silicon, B-Fe pair (B_Si–Fe_i), charge 0, spin 3/2, about C3v symmetry, nucleus: Si with 4 Si at 2.36 to 2.39 Å and 1 Fe at 2.81 Å, 2.81 Å from the atom with the most spin, mean of 3 alike | r2SCAN on HSE06 geometries (remark: the isotropic part lacks core polarization) | isotropic hyperfine constant a(²⁹Si) -6.19 MHz | ²⁹Si dipolar hyperfine coupling T (A∥ = a_iso + 2T) 1.00 MHz